With r2SCAN, we obtain for UAu2Sn (I4/mmm) an energy of formation of -0.44 eV/atom. With r2SCAN+U, we obtain for Ti₂VO₄ (#43) an energy of formation of -2.83 eV/atom.